Simulation summary

Calculations on an In atom (neighbours O at 2.03, 2.11, 2.21, 2.24 and 2.27 Å; nearest metal Ga at 2.91 Å; 4.86 Å from the defect) at an O vacancy (charge +1; the missing O was bonded to 1 In, 1 Ga and 1 Zn; nearest metals In at 2.3 Å, Zn at 2.3 Å, Ga at 2.6 Å, Zn at 3.2 Å and Zn at 3.4 Å) in underdense amorphous InGaZnO$_4$ of density 5.53 g/cm³ with HSE06 on r2SCAN geometries (remark: a learned potential made the glass; it may ionize in a larger cell) yield a s-like net spin within the atom's PAW radius of 0.003 electrons, a p spin population ρ$_p$ inside the atom's PAW sphere of 0.001 electrons and a d-projected spin population within the atomic PAW sphere of 0.000 electrons.
With HSE06 on r2SCAN geometries, we obtain for a Ga atom (neighbours O at 1.90, 1.90, 1.97, 1.99 and 2.02 Å; nearest metal Ga at 2.88 Å; 5.86 Å from the defect) at an O vacancy holding one H (charge 0; as H on metal; the missing O was bonded to 3 Ga; nearest metals Ga at 1.7 Å, Ga at 1.9 Å, Ga at 2.2 Å, In at 3.1 Å and Ga at 3.4 Å) in amorphous InGaO_x (In/Ga = 1/5) (remark: a learned potential made the glass; this form is never the stable one in HSE06) a s-like net spin within the atom's PAW radius of 0.008 electrons, a p spin population ρ$_p$ inside the atom's PAW sphere of 0.007 electrons and a d-projected spin population within the atomic PAW sphere of 0.001 electrons.
With LAK on r2SCAN geometries, we obtain for an O atom (neighbours Ga at 1.88 Å (which has 4 O), Ga at 1.91 Å (5 O), Ga at 2.01 Å (5 O); 2.56 Å from the defect) at an O vacancy (charge +1; the missing O was bonded to 3 Ga; nearest metals Ga at 1.7 Å, Ga at 2.0 Å, Ga at 2.8 Å, Ga at 3.1 Å and Ga at 3.4 Å) in amorphous Ga2O3 (remark: a learned potential made the glass; it may ionize in a larger cell; this form is never the stable one in HSE06) a s-like net spin within the atom's PAW radius of 0.021 electrons and a p spin population ρ$_p$ inside the atom's PAW sphere of 0.055 electrons.